- Sn$_2$Ga$_2$Mg$_3$ in C2/m: DFT (r2SCAN) average interband ε₂ between 800 and 2500 nm 23
- Ga$_2$CuY in Cmcm: DFT (r2SCAN) average interband ε₂ between 800 and 2500 nm 27
- PdMgCaGe$_2$ in I$\bar{4}$m2: DFT (r2SCAN) average interband ε₂ between 800 and 2500 nm 21
- InCaSrN in Cmcm: DFT (r2SCAN) average interband ε₂ between 800 and 2500 nm 12
- Pt$_2$PdMgB in P4/mmm: DFT (r2SCAN) average interband ε₂ between 800 and 2500 nm 21
- ZnAu$_2$Ag$_6$ in C2/m: DFT (r2SCAN) average interband ε₂ between 800 and 2500 nm 23
- Ga$_5$Ti$_2$Zr in I4/mmm: DFT (r2SCAN) average interband ε₂ between 800 and 2500 nm 26
- Al$_2$Au$_3$ in Pnma: DFT (r2SCAN) average interband ε₂ between 800 and 2500 nm 62
- Ni$_5$Ti$_3$ in Ibam: DFT (r2SCAN) average interband ε₂ between 800 and 2500 nm 34
- Zn$_6$ScY$_5$ in Cmmm: DFT (r2SCAN) average interband ε₂ between 800 and 2500 nm 14
- Pd6AgAu2 in C2/m: DFT (r2SCAN) average interband ε₂ between 800 and 2500 nm 43
- TaCaGe$_3$ in P6$_3$/mmc: DFT (r2SCAN) average interband ε₂ between 800 and 2500 nm 25
- Y2Ni3GaSi4 in P-4m2: DFT (r2SCAN) average interband ε₂ between 800 and 2500 nm 22
- Sc6Sn2P in P-62m: DFT (r2SCAN) average interband ε₂ between 800 and 2500 nm 25
- Ca3NiPt8 in R-3m: DFT (r2SCAN) average interband ε₂ between 800 and 2500 nm 49
- W$_{14}$TaTi in Cmmm: DFT (r2SCAN) average interband ε₂ between 800 and 2500 nm 35
- Ga$_5$Mo$_2$ in P4/mbm: DFT (r2SCAN) average interband ε₂ between 800 and 2500 nm 37
- YHf2NiCu2Al3 in Amm2: DFT (r2SCAN) average interband ε₂ between 800 and 2500 nm 34
- Ru$_6$NbHf$_5$ in Immm: DFT (r2SCAN) average interband ε₂ between 800 and 2500 nm 30
- Ba3In2Al2 in C2/m: DFT (r2SCAN) average interband ε₂ between 800 and 2500 nm 22
- Pt2PdAl in P4/mbm: DFT (r2SCAN) average interband ε₂ between 800 and 2500 nm 36
- ordered ScAs$_{0.75}$P$_{0.25}$ in Cmmm: DFT (r2SCAN) average interband ε₂ between 800 and 2500 nm 7.9
- Pd5Pt2Al in Pbam: DFT (r2SCAN) average interband ε₂ between 800 and 2500 nm 63
- AgYAs$_2$ in I4/mmm: DFT (r2SCAN) average interband ε₂ between 800 and 2500 nm 11